DFT results

With N12, we obtain for orthorhombic ordered CsAu2As0.5P0.5 in Amm2 an average electron effective mass of 0.20 m₀. Calculations on trigonal O6 Sn1 Ti2 in P-31m with DFT (r2SCAN) yield an average electron effective mass of 0.85 m₀.